| formula | space group | method | E_form [eV atom⁻¹] |
|---|---|---|---|
| La2AgAuIn4 | Amm2 | r²SCAN+rVV10+SOC | -0.62 |
| gold aluminum gallium oxide (Au2AlGaO4) | R-3m, No. 166 | N12 | -1.51 |